- Ba2ZnO3 (C2/c): PBEsol density 6.33 g/cm³, energy above competing phases -32 meV/atom
- HfTaN3 (Pnma), Sc atom occupying a Hf lattice site (Sc_Hf): r2SCAN, against HSE06's band edges defect's donor level, below the conduction-band bottom 0.51 eV, defect's acceptor level, above the valence-band top 0.01 eV, defect's deepest level, from the nearer band edge 0.01 eV
- Hf15PdC8N8 (P1), (01-1) surface plane: r2SCAN surface energy 2.3 J/m2
- LuGaO3 (P63/mmc): HSE06 theoretical band gap 4.2 eV
- BaSi (barium monosilicide) (Cmcm): r2SCAN+rVV10 bulk modulus 37 GPa
- Ca2CoSi2O7 (P-421m): r2SCAN net moment 0.0 μB/atom
- Cu2ZnSiTe2S2 (C2): HSE06 theoretical band gap 1.6 eV
- Cs2TeO4 (cesium tellurate) (Pnma): HSE06+D3 theoretical least direct gap 5.07 eV, theoretical band gap with spin-orbit coupling 5.08 eV, density 4.71 g/cm³, energy above competing phases -94 meV/atom